Calculations on Mg on B's site next to Si on B's site in h-BN (P63/mmc) (at the measured lattice, charge +1, spin 1/2, about C1 symmetry, nucleus: N with 3 B at 1.43 to 1.45 Å, 2.39 Å from the atom with the most spin) with DFT-HSE06 yield a smallest-magnitude principal value of the ¹⁴N hyperfine tensor of 5.71 MHz, an intermediate-magnitude principal value of the ¹⁴N hyperfine tensor of 5.93 MHz, a largest-magnitude principal value of the ¹⁴N hyperfine tensor of 13.9 MHz and a core polarisation term of the ¹⁴N isotropic HFCC of -2.44 MHz.
Calculations on Y at the Al position neighboring Zn at the Al position in wurtzite AlN (charge +1, spin 1, about C1 symmetry, nucleus: N with 3 Al at 1.86 to 1.90 Å and 1 Zn at 1.93 Å, 2.95 Å from the atom with the most spin) with DFT-HSE06 yield a smallest-magnitude principal value of the ¹⁴N hyperfine tensor of 0.76 MHz, an intermediate-magnitude principal value of the ¹⁴N hyperfine tensor of -1.34 MHz, a largest-magnitude principal value of the ¹⁴N hyperfine tensor of 12.4 MHz and a core polarisation term of the ¹⁴N isotropic HFCC of -5.17 MHz.